amorphous SiO2 with 4.1 OH nm⁻² after the reaction O-H* + MoOCl4 → O-MoOCl3* + HCl, H2 adsorbed, in-plane cell area 1.45 nm² / transition-state theory on r2SCAN+rVV10 (remark: not checked against measurements; one patch of a glass that a learned potential made; the slab has a lower form) / log10 of the desorption prefactor of the molecularly adsorbed species in s⁻¹ at 250 °C: 11.3 / decadic logarithm of the molecular desorption rate constant in s⁻¹ at 150 °C: 12.1 / decadic logarithm of the molecular desorption rate constant in s⁻¹ at 250 °C: 12.0 / decadic logarithm of the molecular desorption rate constant in s⁻¹ at 350 °C: 11.8 / decadic logarithm of the molecular desorption rate constant in s⁻¹ at 450 °C: 11.7